Formula	Space group	Method	Volume [Å³ per atom]
SnSiO4	I-4, #82	MACE-MPA-0+D3(BJ) (machine-learned potential)	17.8